Calculated properties

HSE06 hybrid DFT predicts that the tantalum-aluminum pair (Ta_Hf–Al_Hf) in o-HfO2 [Pca2_1, No. 29] (minimum-energy configuration at every charge state) (remark: the supercell may bias an open shell's anisotropy; it may have changed its form; not checked against measurements) has an E_form(ε_biax = -2%) − E_form(ε_biax = 0), (001) plane, q = -1, EF = EV of -258 meV.